{"formula": "Si4N2O5 glass", "case": "substitutional Ge impurity at the Si site (Ge_{Si})", "xc": "HSE06", "remark": "this method failed its lab check in oxides; a learned potential made the glass; HSE06 spreads holes too much in silica; the carrier often lies away from the defect", "standard deviation of the thermodynamic transition level ε(+1/0) with respect to the VBM, over sites [eV]": 0.12}